## FeTi$_{20}$Hf$_6$C$_{27}$ (space group Fm$\bar{3}$m), double counting: fixed, bands: r2scan, kelvin: 600
r2SCAN+DMFT at 600 K with a fixed double counting results
magnetic ions' share of the states at the poorer edge of the gap by DMFT, taken as 0 if there is no gap or a wide band sets it: 0.00 %